Formula	Symmetry	System	Theory	Distance between the film's outermost nuclei other than H [Å]	Shortest distance between two atoms other than H [Å]
SnGe	Pmma	(001) surface, 18.5 Å film, hydrogen-capped	DFT (PBEsol)	16.64	2.536
cubic diamond (carbon)	-	(111) facet, 22.6 Å film, hydrogen-capped	r2SCAN meta-GGA	21.05	1.534
silicon-III(110) slab	-	11.8 Å film, hydrogen-capped	DFT (PBE)	11.54	2.316
zinc-blende SiGe(110) slab	-	9.9 Å film, hydrogen-capped	DFT (PBE)	7.867	2.409
diamond-cubic Ge	Fd-3m	(001) surface, 4.3 Å film, hydrogen-capped	DFT (PBEsol)	2.757	2.438
trigonal SnGe2(11-20) slab	P3m1, No. 156	6.3 Å film, hydrogen-capped	DFT (PBEsol)	4.309	2.441
3C-silicon carbide(110) slab	-	9.3 Å film, hydrogen-capped	DFT (PBEsol)	7.695	1.871
Sn2GeSi	R3m	(11-20) surface, 6.5 Å film, hydrogen-capped	DFT (PBE)	4.311	2.608
alpha-tin(111) slab	-	3.8 Å film, hydrogen-capped	DFT (PBEsol)	0.833	2.790
trigonal SnSi2(11-20) slab	P3m1, No. 156	6.2 Å film, hydrogen-capped	DFT (PBE)	4.310	2.357